Calculated properties

r2SCAN with a full core hole run on amorphous In-Ga-Zn-O (In:Ga:Zn = 5:1:3), O atom (neighbours Ga at 1.82 Å (which has 4 O), In at 2.07 Å (5 O), In at 2.19 Å (6 O)), defect-free, quenched sample 5, 1 eV broadening, energy scale calibrated to ZnO's measured peak (remark: not checked against measurements; a learned potential made the glass) finished: absolute height of the 1st of 4 peaks in the oxygen K-edge absorption spectrum = 0.93 Mb, maximum cross-section σ_max of O K-edge absorption peak 2 of 4 = 0.90 Mb, photoabsorption cross-section σ at the 3rd of 4 O K-edge peaks = 0.54 Mb, O K-edge NEXAFS peak height (absolute cross section, 4th of 4 peaks) = 0.48 Mb
r2SCAN + one-dimensional multiphonon theory with HSE06 coupling run on wurtzite zinc monoxide, Sb_Zn, net spin 1 μB at charge +2 and 0 μB at charge +1 (remark: one charge is never the lowest (negative U); near or past the s-wave limit, so it only shows fast capture; such values missed their lab check badly, and real capture can be far faster) finished: direct non-radiative multiphonon capture cross-section for electrons at room temperature, defect initially in charge state +2 = 5.6e-12 cm²
PBEsol ΔSCF on r2SCAN+rVV10 geometries run on bare MgO(100), Cl atom (in Cl3Si; bonded to Si, and to Mg of the surface; Cl-Si 2.19 Å, Cl-surface Mg 2.67 Å; one of 2 alike) of the adsorbed product of the step Si2Cl6 → SiCl3* + SiCl3* (SiCl3 = trichlorosilyl), coverage 0.71 per nm² (remark: its lab check passed, but had no case like this; the product may have lower forms) finished: BE(Cl 2p3/2) relative to E_vac of the surface prior to adsorption (single-line experimental calibration) = 203.27 eV
PBE0-D3(BJ)/SMD//B3LYP-D4 run on Si–N bond-breaking reaction between H2F3⁻ and a cluster mimicking silicon nitride (Si(NHSiH3)(NH2)2-NH2) under aqueous conditions, 3 further explicit waters, etchant at 1 mol/L, associative path (remark: this method missed its lab check) finished: reactant-complex free energy at 25 °C, referenced to the free reactants = -9.1 kJ/mol, activation free energy from the separated reactants to the first transition state (Si–F bond formation) at 25 °C = 20.3 kJ/mol, Gibbs energy change from the separated reactants to the first intermediate (adduct) at 25 °C = -43.8 kJ/mol, G(INT2, adduct) − G(separated reactants) at 25 °C = -43.3 kJ/mol, Gibbs energy of the Si–N cleavage/H-transfer transition state TS2 at 25 °C relative to the reactants at infinite separation = -16.3 kJ/mol, free energy of the product complex with respect to the isolated reactants at 25 °C = -95.4 kJ/mol
ωB97M-V/SMD//B3LYP-D4 run on breaking of the Al-N bond in a cluster model of AlN, AlCl2(H2O)-NHAl(OH)2(H2O), on reaction with HF in the aqueous phase, 3 further explicit waters, etchant at 1 mol/L, a path on which the metal first binds the new group (remark: this method missed its lab check; includes the metal's uptake of water; the metal may hold too few waters; forms with a further bridge, which can be much lower, were left out) finished: reactant-complex free energy at 25 °C, referenced to the free reactants = -22.6 kJ/mol, Gibbs free energy of the first transition state (Al-F bond formation and H transfer) relative to the separated reactants at 25 °C = 15.3 kJ/mol, free energy at 25 °C of the intermediate with the bond unbroken and a new non-aqua ligand on the metal centre, relative to the isolated reactants = -50.8 kJ/mol, relative free energy of TS2 at 25 °C (Al-N cleavage, separated reactants taken as zero) = 12.5 kJ/mol, free energy of the product complex with respect to the isolated reactants at 25 °C = -103.8 kJ/mol
ωB97M-V/C-PCM//B3LYP-D4 run on the aqueous oxidation of the Si-As bond of SiH2(OH)-AsH2 (a cluster model of arsenic-doped silicon) by H2O2 with NH3, 3 further explicit waters, etchant at 1 mol/L, its parts already together, multistep oxidation (remark: this method missed its lab check) finished: reactant-complex free energy at 25 °C, referenced to the free reactants = 24.0 kJ/mol, Gibbs free energy of the first transition state (Si-O bond formation and H transfer) relative to the separated reactants at 25 °C = 49.2 kJ/mol, ΔG_IM relative to the sum of the isolated reactants (adduct intermediate, T = 25 °C) = 27.8 kJ/mol, Gibbs free energy of TS2 (As–O bond formation, Si–As and O–O bond cleavage, H transfer) relative to the separated reactants at 25 °C = 57.7 kJ/mol, free energy of the product complex with respect to the isolated reactants at 25 °C = -361.2 kJ/mol
RPBE//rev-vdW-DF2 run on Cu(acac)2 adsorbed on Al/Cu-terminated θ-CuAl2(101), acac: acetylacetonate (remark: the same calculation in rev-vdW-DF2 missed its lab check on binding energies; some starts fell apart, so it may be short-lived) finished: harmonic-oscillator adsorption free energy at 10 Pa, 200 °C = -0.70 eV, harmonic-oscillator adsorption free energy at 10 Pa, 300 °C = -0.39 eV, harmonic-oscillator adsorption free energy at 10 Pa, 400 °C = -0.09 eV
HSE06-D3(BJ)//r2SCAN+rVV10 with a CCSD(T) cluster correction run on α-cristobalite SiO2(101) surface with 4.9 single silanols/nm², etch step (*NH)SiF2(CH3) + H2O(g) → *NH2 + SiF2(CH3)(OH)(g) (H2O breaking the last Si-N back bond), 1.63 nm² cell (remark: r2SCAN+rVV10 missed its lab check on barriers) finished: activation barrier relative to the adsorbed reactants = 1.41 eV, saddle-point energy relative to the separated-reactant asymptote = 0.77 eV, activation energy of the reverse reaction starting from the adsorbed products = 1.39 eV
r2SCAN+rVV10 run on substrate-free HfO2 film 6 cation layers thick, cut parallel to the (101) plane of the tetragonal P42/nmc crystal, indexed on a 3.6 × 3.6 × 5.2 Å cell, with 2 H2O taken up on each face, doped with 2 Al for Hf and 1 O vacancy per 45 Å² cell, dopants in the outermost cation layer at the face with the lower vacuum level before doping (remark: not checked against measurements; includes the doped film's leaving its phase; sensitive to the arrangement of H) finished: doping-induced shift in the vacuum-level offset (high-E_vac side minus low-E_vac side, as assigned before doping) = 1.90 eV
HSE06 on r2SCAN geometries run on ZnTe in F-43m, Cd on Zn's site at the perfect screw dislocation, Burgers vector 1/2⟨110⟩, line along ⟨110⟩, lowest core structure found, one defect per 17.3 Å of line (remark: the same calculation in r2SCAN missed its lab check in Si) finished: segregation energy to the dislocation for charge state 0, sign chosen so that positive means attraction = 0.20 eV
RPBE ΔSCF on r2SCAN+rVV10 geometries run on pristine W(110), surface W atom (bonded to H and 10 W, and to 2 C of the adsorbate; 0.1 Å above the adsorbate-free surface's top heavy atom) beside intact adsorbed (2,4-dimethylpentadienyl)(ethylcyclopentadienyl)ruthenium, coverage 0.88 per nm² (remark: its lab check passed, but had no case like this; partly dissociated, with a bond stretched by over 18%) finished: W 4f7/2 binding energy (referenced to the Fermi level, calibrated to one measured line) = 31.46 eV, W 4f7/2 binding energy shift relative to the substrate peak = 0.07 eV
r2SCAN run on wurtzite gallium mononitride, As_N-B_Ga, charge +1, Cs symmetry, local vibrational mode: the 5th highest of 7, mainly a stretch of As-B, in a phonon gap finished: fractional contribution of the defect's boron atom to the kinetic energy of the mode = 0.35, mode kinetic energy fraction on N at 1.58 Å from the defect B atom (higher value of 2 such neighbors) = 0.34, mode kinetic energy fraction on N at 1.58 Å from the defect B atom (lower value of 2 such neighbors) = 0.08, fraction of the mode's kinetic energy on one N atom 1.57 Å from the defect B atom = 0.06, angle of the mode eigenvector to the crystallographic c axis at the defect's boron atom = 56 degrees
G0W0@ωB97X-D3(BJ)//ωB97X-D3(BJ) run on gaseous Ta(NtBu)(NMe2), name: (tert-butylimido)(dimethylamido)tantalum (remark: not checked against measurements) finished: E_B of occupied level 1 (numbered from the HOMO, degenerate levels grouped) = 6.2 eV, E_B of occupied level 2 (numbered from the HOMO, degenerate levels grouped) = 9.1 eV, E_B of occupied level 3 (numbered from the HOMO, degenerate levels grouped) = 9.3 eV, E_B of occupied level 4 (numbered from the HOMO, degenerate levels grouped) = 12.0 eV, E_B of occupied level 5 (numbered from the HOMO, degenerate levels grouped) = 12.1 eV, E_B of occupied level 6 (numbered from the HOMO, degenerate levels grouped) = 12.3 eV
r2SCAN run on amorphous Ga-Zn oxide (Ga:Zn = 1:2), Zn atom (bonded to 3 O and 1 H; to 4 O without the defect; 1.94 Å from the defect) at an O vacancy holding one H (charge +1; as H on metal; the missing O was bonded to 1 Ga and 2 Zn; nearest metals Ga at 1.8 Å, Zn at 1.9 Å, Zn at 2.4 Å, Zn at 3.3 Å and Zn at 3.4 Å) (remark: such values missed their lab check; a learned potential made the glass) finished: nuclear quadrupole coupling constant C_Q of ⁶⁷Zn = -26.6 MHz, EFG asymmetry parameter η = 0.72
transition-state theory on HSE06//r2SCAN+rVV10 with r2SCAN+rVV10's prefactor run on isolated Ti adatom on a 1T-ZrS2 monolayer (remark: the same calculation in r2SCAN+rVV10 missed its lab check on barriers; the program warned about an electronic state; may depend on the cell and k-mesh) finished: site-to-site jump frequency per path along the easiest direction at 25 °C = 4.5e-05 s⁻¹, site-to-site jump frequency per path along the easiest direction at 100 °C = 0.13 s⁻¹, site-to-site jump frequency per path along the easiest direction at 250 °C = 1100 s⁻¹, site-to-site jump frequency per path along the easiest direction at 400 °C = 170000 s⁻¹
r2SCAN ΔSCF run on InGaZnO4 quenched into the amorphous state at 3 K ps⁻¹, In atom (neighbours O at 2.05, 2.11, 2.16, 2.16 and 2.36 Å; nearest metal Ga at 3.03 Å), defect-free, quenched sample 6 (remark: not checked against measurements; a learned potential made the glass) finished: In 3d XPS binding energy shift vs. the mean over In atoms in the defect-free film = 0.33 eV
PBEsol on rescaled r2SCAN geometries run on TaP (tantalum monophosphide) in I41md, free-standing [110] NW (diameter 1.57 nm), 58 atoms per repeat, as Ta29P29, 300 K, current along the wire (remark: not checked against measurements; partly reconstructed from the ideal cut) finished: conductance in the ballistic limit = 5.41 G₀, ballistic conductance per unit area = 0.218 ×10¹⁵ S/m², (G_bal/A)/(G_bal/A)_bulk = 4.02, conductivity relative to bulk at the same constant relaxation time = 1.41, ratio of majority-spin to total ballistic conductance = 51 %
ωB97X-D3(BJ) run on the gas-phase oxidative addition Ir(EtCp)(CO) + NH3 → IrH(EtCp)(NH2)(CO) finished: entropy change of the reaction at 298 K and 1 bar = -173.9 J/(mol K), ΔZPVE from reactants to products = 6.2 kJ/mol
r2SCAN+rVV10 run on single CuInP2S6-type layer of AgGaP2S6, relaxed from a polar start (remark: it has no polar well) finished: lattice parameter a = 6.046 Å
harmonic transition-state theory on rev-vdW-DF2 run on reaction HF* → F* + H* on Si-terminated tetragonal MoSi2(112) precovered with 16.9 F per nm², 1.24 nm² cell (remark: this method missed its lab check on clean surfaces' barriers; the surface itself rearranges; the layer has a lower arrangement that the search missed; the barrier may be too high, as the path starts above the reactants' lowest state; the layer rearranges into a higher form than its reference, and a lower one may exist; may include a further rebuilding of the surface) finished: log10 of the forward rate constant in s⁻¹ at 200 °C = 0.6, log10 of the forward rate constant in s⁻¹ at 300 °C = 2.4, log10 of the forward rate constant in s⁻¹ at 400 °C = 3.7
r2SCAN run on SiC (carborundum) in P63mc, Si substituting for C at an a-type threading edge dislocation (TED), 4H polytype, Burgers vector 1/3⟨11-20⟩, line along [0001], glide plane (1-100), lowest core structure found, one defect per 10.1 Å of line (remark: this method missed its lab check in Si; the clean core has a lower form, which was corrected for; may not be converged with the cell's size; a better reconstructed core would probably bind less) finished: segregation energy to the dislocation for charge state 0, sign chosen so that positive means attraction = 5.67 eV, segregation energy to the dislocation for charge state +1, sign chosen so that positive means attraction = 6.47 eV
r2SCAN+rVV10 run on MoCl5 on bare, buckled-dimer Si0.5Ge0.5(100) with p(2×2) periodicity, coverage 0.82 per nm², intact (remark: the gap nearly closes, so it's sensitive to the cell and method; one random arrangement of the alloy; at best metastable, as a reacted form is lower in r2SCAN+rVV10) finished: distortion energy of the surface on adsorption = 1.03 eV, E_def(adsorbate) = 2.87 eV, E_int between the deformed adsorbate and surface = -6.89 eV, E_ads,nl (nonlocal dispersion part of the adsorption energy) = -0.47 eV, zero-point energy change upon adsorption (ΔZPE) = 0.01 eV, highest-frequency harmonic mode of the adsorbate = 406 1/cm
PBEsol run on 2-atom Sn cluster on TiN(111) capped by 1 ML O occupying the N sites of the following layer, unreacted with the surface (remark: the same calculation in r2SCAN+rVV10 missed its lab check; the heaped form may be barely stable, or a saddle; an idealized termination) finished: heaped or upright form energy, taken relative to the flat-lying form = 1.55 eV
HSE06 run on alpha-aluminium oxide in R-3c, La_Al-Y_Al, charge -1, spin 1/2, about C1 symmetry, nucleus: Al with 6 O at 1.83 to 2.01 Å, 2.98 Å from the atom with the most spin (remark: the isotropic part lacks core polarization) finished: a_iso(²⁷Al) = 18.2 MHz, ²⁷Al anisotropic hyperfine constant b (A∥ = a + 2b) = 0.40 MHz
PBEsol on HSE06 geometries run on hexagonal lanthanum(III) oxide, F_O-v_O, charge -1, spin 1, on the O site with 6 La at a mean 2.73 Å and the O site with 4 La at a mean 2.39 Å, about Cs symmetry, nucleus: F with 6 La at 2.67 to 2.95 Å and 3 O at 2.96 to 3.06 Å, part of the defect, 4.91 Å from the atom with the most spin (remark: in a test radical the isotropic part was over 25% off the all-electron value) finished: isotropic part of the fluorine-19 hyperfine coupling = 16.2 MHz, anisotropic ¹⁹F hyperfine constant b (A∥ = a + 2b) = 3.16 MHz
rev-vdW-DF2 run on net deposition reaction ZrCl4 (g) + 2 Si2H6 (g) -> ZrSi2 (s) + 2 SiCl2 (g) + 6 H2 (g) (remark: this method missed its lab check, putting depositions too far uphill) finished: electronic energy of reaction = 2.45 eV, ΔG_rxn (200 °C, each gas at 1 bar) = -0.49 eV, ΔG_rxn (300 °C, each gas at 1 bar) = -1.04 eV, ΔG_rxn (400 °C, each gas at 1 bar) = -1.59 eV
G0W0@ωB97X-D3(BJ)//ωB97X-D3(BJ) run on gaseous EtCp, name: ethylcyclopentadienyl radical (remark: not checked against measurements) finished: E_B of occupied level 13 (numbered from the HOMO, degenerate levels grouped) = 16.7 eV, E_B of occupied level 14 (numbered from the HOMO, degenerate levels grouped) = 17.4 eV, E_B of occupied level 15 (numbered from the HOMO, degenerate levels grouped) = 17.9 eV, E_B of occupied level 16 (numbered from the HOMO, degenerate levels grouped) = 20.4 eV, E_B of occupied level 17 (numbered from the HOMO, degenerate levels grouped) = 22.2 eV, E_B of occupied level 18 (numbered from the HOMO, degenerate levels grouped) = 22.5 eV
PBEsol run on (Al, Ta):HfO2, antipolar orthorhombic Pbca, Al/(all cations) = 6.25%, Ta/(all cations) = 6.25%, clamped to the polar phase's (001) plane at 0% biaxial strain, in its own lowest orientation, one quasi-random Hf28Al2Ta2O64 cell (remark: not checked against measurements) finished: energy relative to the polar o-phase (Pca2_1) film = 6.9 meV per formula unit
LC-ωPBE-D3(BJ)/SMD//B3LYP-D4 run on hydrolysis of the Si–O bond of Si(CH3)(OH)2-OSiH3 (a low-k organosilicate cluster model) in aqueous solution, no further explicit waters, etchant at 1 mol/L, associative path (remark: this method missed its lab check; the change with temperature is unreliable) finished: log10(k_Eyring/s⁻¹) per bond at 80 °C in pure water = -10.7, log10(k_Eyring/s⁻¹) per bond at 160 °C in pure water = -7.2
HSE06 on r2SCAN geometries run on amorphous In-Ga-Zn-O (In:Ga:Zn = 1:3:6), Zn atom (bonded to 3 O and 1 H; to 4 O without the defect; 1.68 Å from the defect) at an O vacancy holding one H (charge +1; as H on metal; the missing O was bonded to 1 In, 1 Ga and 2 Zn; nearest metals Zn at 1.9 Å, Zn at 2.0 Å, Ga at 2.4 Å, In at 2.4 Å and Zn at 2.9 Å) (remark: such values missed their lab check; a learned potential made the glass) finished: nuclear quadrupole coupling constant C_Q of ⁶⁷Zn = -17.7 MHz
r2SCAN+rVV10 run on layered hexagonal (held flat) AlN with In on 12.5% of the cation sites and Y on 12.5% of the cation sites, stress-free, one quasi-random Al36In6Y6N48 cell finished: Q_Bader(Al), mean = 2.51 e, Q_Bader(Y), mean = 1.97 e, Q_Bader(In), mean = 1.61 e, Q_Bader(N), mean = -2.33 e
DLPNO-CCSD(T)/CBS//B3LYP-D4 plus ωB97M-V/SMD solvation run on the aqueous cleavage of the Al-O bond of Al(OH)2(H2O)-OAl(OH)2(H2O) (a cluster model of Al2O3) by HCl, 3 further explicit waters, etchant at 1 mol/L, its parts already together, a path on which the metal first binds the new group (remark: this method missed its lab check; the vibrations don't confirm a saddle; includes the metal's uptake of water; the metal may hold too few waters; forms with a further bridge, which can be much lower, were left out) finished: relative free energy of TS2 at 25 °C (Al-O cleavage, separated reactants taken as zero) = -3.8 kJ/mol